Ta3Sn on amorphous ZrO2; r2SCAN (remark: a learned potential made the glass; this method failed a lab check: effective work function on HfO₂); effective work function 4.188 eV
crystalline W3Tc/Al2O3 interface, interfacial oxygen 4.5 nm⁻²; r2SCAN (remark: a learned potential made the glass; this method failed its lab check); effective work function 4.609 eV
crystalline MoAlC2/HfSiO4 interface, interfacial oxygen 2 nm⁻²; r2SCAN (remark: a learned potential made the glass; this method failed its lab check); effective work function 4.047 eV
Fe3Ru on amorphous HfO2; r2SCAN (remark: a learned potential made the glass; this method failed a lab check: effective work function on HfO₂); effective work function 4.316 eV
largely disordered Ni3Sr on amorphous Al2O3 with 7 O/nm² between them; r2SCAN (remark: a learned potential made the glass; this method failed its lab check); effective work function 3.744 eV
crystalline TaWN2 on amorphous HfO2 with 7 O/nm² between them; r2SCAN (remark: a learned potential made the glass; this method failed its lab check); effective work function 4.720 eV
crystalline TaTiC2/HfO2 interface; r2SCAN (remark: a learned potential made the glass; this method failed its lab check); effective work function 3.966 eV
crystalline Pd3Mo/Al2O3 interface, interfacial oxygen 2 nm⁻²; r2SCAN (remark: a learned potential made the glass; this method failed its lab check); effective work function 5.030 eV
Ir3Ru/HfO2 interface; r2SCAN (remark: a learned potential made the glass; this method failed a lab check: effective work function on HfO₂); effective work function 4.637 eV
Ru3In/ZrO2 interface; r2SCAN (remark: a learned potential made the glass; this method failed a lab check: effective work function on HfO₂); effective work function 4.213 eV
crystalline Cr3Pt/Al2O3 interface, interfacial oxygen 4.5 nm⁻²; r2SCAN (remark: a learned potential made the glass; this method failed its lab check); effective work function 5.048 eV
V3Ti/ZrO2 interface; r2SCAN (remark: a learned potential made the glass; this method failed a lab check: effective work function on HfO₂); effective work function 3.858 eV